Simulation summary

| crystal | system | theory | remark | binding energy of occupied level 7 (counted from the highest, with levels of like energy grouped) [eV] | binding energy of occupied level 8 (counted from the highest, with levels of like energy grouped) [eV] | binding energy of occupied level 9 (counted from the highest, with levels of like energy grouped) [eV] |
|---|---|---|---|---|---|---|
| gaseous Ti(GeH3)Cl3 | name: trichloro(germyl)titanium | G0W0@ωB97X-D3(BJ)//ωB97X-D3(BJ) | not checked against measurements | 13.9 | 18.4 | 24.8 |